Calculated properties

* Fe₂NS₃ (No. 12), C2/m ordering, 50% unlike pairs: HSE12s theoretical band gap Eg 0.0 eV
* face-centered cubic elemental ruthenium, -0.5% (111) biaxial strain: rSCAN theoretical band gap Eg 0.0 eV; vs experimental value: unstrained Ru (phase not stated): band gap 0 eV (a metal, no gap)
* BBe₂HO₃ (No. 167), +3% equibiaxial strain in (0001), other strain components zero: HSEsol theoretical band gap Eg 7.4 eV
* KAg2PSe4 (I222), on the lattice of KAu2PSe4: GGA-PBEsol theoretical band gap Eg 0.5 eV
* Pb₂S₄SnZn (No. 6), at p = 4 GPa: MS0 theoretical band gap Eg 1.0 eV
* Ge₅Nb₂SiTa (No. 5), +2.4% equibiaxial strain in (001), other strain components zero: DFT-LDA theoretical band gap Eg 0.0 eV
* As₂GeHf₆ (No. 189), P-62m ordering, 50% unlike pairs: GGA-PBEsol theoretical band gap Eg 0.0 eV
* AlNb₂Ru₄Ti (No. 166): GGA-PBEsol theoretical band gap Eg 0.0 eV
* Ga₂GeO₆Zn (No. 123): GGA-PBEsol theoretical band gap Eg 0.0 eV
* ScTlSe2O8 (P-3m1): r²SCAN theoretical band gap Eg 4.3 eV
* Ta₅V₄W (No. 123): r2SCAN+rVV10 theoretical band gap Eg 0.0 eV
* ordered BaZnGe₀.₅Sn₀.₅ (No. 187): HSE theoretical band gap Eg 0.0 eV